Within HSE06 hybrid DFT, H interstitial (H_i) near the interface, o-HfO$_2$(100) on a-SiO$_2$ (d = 0.8 Å from interface 2 into a-SiO$_2$, bonding: 1 O (q = +1), 2 Hf (q = -1)) (remark: one site in one model; a metastable level; the H stays a proton, with its electrons on the stack's own atoms; its depth differs with its charge; this method missed its lab check) is found to have a transition level above valence band of orthorhombic HfO2 (0/-1) of 3.17 eV, a transition level below conduction band of orthorhombic HfO2 (0/-1) of 2.86 eV, a transition level above valence band of amorphous SiO2 (0/-1) of 3.61 eV and a transition level below conduction band of amorphous SiO2 (0/-1) of 3.86 eV.